amorphous SiO2 with 4.1×10¹⁴ OH/cm², reaction [C6H5O]* + MoCl5 → Cl* + [C6H5O]MoCl4 at a full inhibitor layer of phenol (bound by phenol + OH* → C6H5O* + H2O; 4.1 per nm²), less one molecule per cell,, at a gas pressure of 10 Pa, in a 1.45 nm² simulation cell | transition-state theory on HSE06-D3(BJ)//r2SCAN+rVV10 (remark: not checked against measurements; one patch of a glass that a learned potential made; the slab has a lower form; with estimated vibrations) | Arrhenius activation energy for desorption of the gaseous product at 400 °C: 1.03 eV | log10 of the rate coefficient for desorption of the gaseous product in s⁻¹ at 400 °C: 11.9
amorphous HfO2 with 6.7×10¹⁴ OH/cm², reaction [CH3S]* + HfCl4 → Cl* + [CH3S]HfCl3 at a full inhibitor layer of methanethiol (bound by MeSH + OH* → CH3S* + H2O; 3.3 per nm²), less one molecule per cell,, at a gas pressure of 10 Pa, in a 1.19 nm² simulation cell | transition-state theory on r2SCAN+rVV10 (remark: not checked against measurements; in the adsorbed product the ligand only bridges to the surface; one patch of a glass that a learned potential made; with estimated vibrations) | Arrhenius activation energy for desorption of the gaseous product at 250 °C: 1.58 eV | log10 of the frequency factor for desorption of the gaseous product in s⁻¹ at 250 °C: 19.2 | log10 of the rate coefficient for desorption of the gaseous product in s⁻¹ at 250 °C: 3.9
Cu2O(100) with 5.6 bridging OH per nm² (a model of copper's native oxide), carrying the product of O-H* + Ru(acac)2(CO)2 → O-Ru(acac)(CO)2* + Hacac, reaction Ru(acac)(CO)2* + H2 → RuH(CO)2* + Hacac, at a gas pressure of 10 Pa, in a 1.43 nm² simulation cell | transition-state theory on r2SCAN+rVV10 (remark: not checked against measurements; the precursor's own reaction is doubtful; the reference surface relaxed to a lower form; the surface rearranged as it relaxed) | Arrhenius activation energy for desorption of the gaseous product at 250 °C: 1.56 eV | log10 of the frequency factor for desorption of the gaseous product in s⁻¹ at 250 °C: 19.7 | log10 of the rate coefficient for desorption of the gaseous product in s⁻¹ at 250 °C: 4.7
wurtzite CoO(0001) with 5.7 bridging OH per nm² (a model of cobalt's native oxide), carrying the product of Ru(EtCp)2 → C14H17Ru* + H* (by C-H scission, and then H2O leaves to the gas, taking the surface's OH with it), reaction Ru(EtCp)(C7H8)* + H2 → RuH(C7H8)* + EtCpH, at a gas pressure of 10 Pa, in a 1.40 nm² simulation cell | transition-state theory on r2SCAN+rVV10 (remark: not checked against measurements; other bonds change too; the precursor's own reaction is doubtful) | Arrhenius activation energy for desorption of the gaseous product at 250 °C: 1.02 eV | log10 of the frequency factor for desorption of the gaseous product in s⁻¹ at 250 °C: 17.6 | log10 of the rate coefficient for desorption of the gaseous product in s⁻¹ at 250 °C: 7.7
Si(100)-(2×1):Cl with one Cl per dimer atom, reaction Ru(PhEt)(Et-chd) → Ru(PhEt)* + Et-chd (Ru(PhEt)(Et-chd) = (1-ethyl-1,4-cyclohexadiene)(ethylbenzene)ruthenium), at a gas pressure of 10 Pa, in a 1.18 nm² simulation cell | transition-state theory on optB88-vdW//r2SCAN+rVV10 (remark: not checked against measurements) | Arrhenius activation energy for desorption of the gaseous product at 250 °C: 0.60 eV | log10 of the rate coefficient for desorption of the gaseous product in s⁻¹ at 250 °C: 10.7
TiN(111) + 1 ML O (next-layer N sites) + 1/3 ML H (on O), reaction O-H* + MoO2(acac)2 → O-MoO2(acac)* + Hacac (MoO2(acac)2 = bis(acetylacetonato)dioxomolybdenum), at a gas pressure of 10 Pa, in a 1.62 nm² simulation cell | transition-state theory on optB88-vdW//r2SCAN+rVV10 (remark: not checked against measurements; a structure isn't fully relaxed; other bonds change too) | Arrhenius activation energy for desorption of the gaseous product at 250 °C: 1.12 eV | log10 of the rate coefficient for desorption of the gaseous product in s⁻¹ at 250 °C: 8.9
bare (111) face of copper, reaction C6H9* + H2O → BuCCH + OH* at a full inhibitor layer of 1-hexyne (bound by BuCCH → C6H9* + ½ H2; 6.1 per nm²), at a gas pressure of 10 Pa, in a 1.48 nm² simulation cell | transition-state theory on rev-vdW-DF2//r2SCAN+rVV10 (remark: r2SCAN+rVV10 missed its lab check on layers' densities and losses; other bonds change too) | Arrhenius activation energy for desorption of the gaseous product at 250 °C: 1.13 eV | log10 of the rate coefficient for desorption of the gaseous product in s⁻¹ at 250 °C: 8.9
hydroxylated m-ZrO2(-111) with 4.5 bridging OH/nm², reaction [C2H5O]* + MoCl5 → Cl* + [C2H5O]MoCl4 at a full inhibitor layer of ethanol (bound by EtOH + OH* → C2H5O* + H2O; 4.5 per nm²), less one molecule per cell,, at a gas pressure of 10 Pa, in a 1.33 nm² simulation cell | transition-state theory on optB88-vdW//r2SCAN+rVV10 (remark: not checked against measurements; in the adsorbed product the ligand only bridges to the surface; with estimated vibrations) | Arrhenius activation energy for desorption of the gaseous product at 400 °C: 1.25 eV | log10 of the rate coefficient for desorption of the gaseous product in s⁻¹ at 400 °C: 9.9